Computed values

With HSE06-D3(BJ)//r2SCAN+rVV10, we obtain for the reaction O-SiMe3* + H2O → O-H* + SiMe3(OH) (inhibitor's displacement; following O-H* + SiMe3(NMe2) → O-SiMe3* + HNMe2; the grafted Si is bonded to one O of the surface) on α-cristobalite SiO$_{2}$(101) terminated by 4.9 non-geminal single silanol groups per nm² (1.63 nm² cell) (remark: not checked against measurements) an activation energy with respect to the adsorbed reactant of 1.82 eV, a relative energy of the transition state (zero = separated reactants) of 1.14 eV and an E$_{b}$,rev referenced to the adsorbed products of 1.46 eV. Calculations on the reaction SiHCl2* → SiCl2* + H* (decomposition of an adsorbed fragment; the group's H moves to a surface Si atom that is three or more bonds from its site, and its Si atom bonds to a surface Si atom that is two bonds from its site) at the two atoms of one dimer (Si-SiHCl2 and Si-H) on Si(001) 2×1 surface without co-adsorbates (2.36 nm² cell) with RPBE//r2SCAN+rVV10 (remark: r2SCAN+rVV10 missed its lab check on barriers; a lower path may exist) yield an E$_{a}$ (relative to the path's starting point) of 1.48 eV, a reverse barrier of 2.34 eV and a max(E$_{j}$ − E$_{i}$) over all states i and later states j of the reaction path of 1.62 eV. Calculations on the reaction Hf-N-H* + TaCl5 → Hf-N-TaCl4* + HCl (next cycle's ligand exchange; following N-H* + HfCl4 → N-HfCl3* + HCl and then N-HfCl3* + NH3 → N-HfCl2(NH2)* + HCl and then N-HfCl2(NH2)* + NH3 → N-HfCl(NH2)2* + HCl and then N-HfCl(NH2)2* + NH3 → N-Hf(NH2)3* + HCl; the grafted Hf is bonded to one N and two NH2 of the surface) on (0001) surface of β-Si$_{3}$N$_{4}$ covered by 6.0 NH$_{2}$ and 6.0 NH per nm² (1.50 nm² cell) with rev-vdW-DF2//r2SCAN+rVV10 (remark: r2SCAN+rVV10 missed its lab check on barriers; a higher saddle may lie on the way; other bonds change too) yield an activation energy with respect to the adsorbed reactant of 0.56 eV and an overall kinetic barrier for reaction and desorption (largest cumulative climb between any state and a later one) of 1.62 eV. With ωB97M-V//r2SCAN+rVV10, we obtain for the reaction Si2H6(g) + H* → SiH3* + SiH4(g) (exchange with a surface group; the molecule's Si atom gives one of its own H atoms to the leaving group, and takes the surface's) at a surface Ge atom next to Si on H/Si(001)-(2×1) (2.36 nm² cell) (remark: not checked against measurements; a higher saddle may lie on the way) an activation energy with respect to the adsorbed reactant of 1.98 eV, a relative energy of the transition state (zero = separated reactants) of 1.48 eV, a reverse reaction barrier measured from an intermediate of 2.24 eV and an overall kinetic barrier for reaction and desorption (largest cumulative climb between any state and a later one) of 1.98 eV. With RPBE//r2SCAN+rVV10, we obtain for the etch step *AlCl + HCl(g) → *AlCl-Cl + H (on 1 O) (HCl splitting its H-Cl bond; once the site has reacted with 1 HCl) on clean α-Al$_{2}$O$_{3}$(0001) surface (1.37 nm² cell) (remark: not checked against measurements; a barrierless path may exist) a reaction barrier with respect to the adsorbed reactant of 0.87 eV, an apparent activation barrier relative to the separated reactants of 0.41 eV and a reverse barrier of 0.19 eV.